DFT results

Task: estimate the LAK on r2SCAN geometries result for an In atom (neighbours O at 2.03, 2.08, 2.13, 2.18 and 2.30 Å; nearest metal Ga at 2.95 Å; 4.71 Å from the defect) at an O vacancy (charge +1; the missing O was bonded to 1 In, 1 Ga and 1 Zn; nearest metals Ga at 1.7 Å, In at 2.0 Å, Zn at 2.3 Å, In at 3.2 Å and Zn at 3.4 Å) in amorphous 4:2:3 indium-gallium-zinc oxide (remark: a learned potential made the glass; this form is never the stable one in HSE06).
Answer: s-like net spin within the atom's PAW radius 0.001 electrons, p spin population ρ$_{p}$ inside the atom's PAW sphere 0.002 electrons and atomic d spin population ρ$_{d}$ within the PAW radius 0.001 electrons

Task: estimate the B2GP-PLYP-D3(BJ)//ωB97X-D3(BJ) result for the gas-phase dissociative electron attachment e⁻ + RhO2 → RhO + O⁻ (remark: not checked against measurements).
Answer: thermochemical threshold E$_{th}$(0 K) 3.40 eV

Q: What does LAK on r2SCAN geometries give for a Ga atom (neighbours O at 1.86, 1.87, 1.88 and 1.89 Å; nearest metal Ga at 3.12 Å; 2.38 Å from the defect) at interstitial H (charge 0; as unbonded H; nearest metals Ga at 2.4 Å, Ga at 2.7 Å, Ga at 2.8 Å, Ga at 2.9 Å and Ga at 3.0 Å) in Ga$_{2}$O$_{3}$ with an amorphous structure (remark: a learned potential made the glass; the isotropic part lacks core polarization; this form is never the stable one in HSE06)?
A: The ⁶⁹Ga Fermi-contact hyperfine constant is -57.1 MHz, the principal value of A(⁶⁹Ga) with the smallest magnitude is -52.6 MHz, the intermediate-magnitude principal value of the ⁶⁹Ga hyperfine tensor is -59.0 MHz and the principal value of A(⁶⁹Ga) with the largest magnitude is -59.7 MHz.

Q: What does RPBE + transition-state theory with r2SCAN vibrations give for the Si vacancy on Si-terminated fluorite NiSi2(111) (ideal cut, lowest-energy termination) (remark: the same calculation in r2SCAN missed its lab check on pure metals' adatoms; this ideal face wouldn't be stable in equilibrium)?
A: The log10 of the defect diffusivity in cm²/s at 300 °C is -11.0.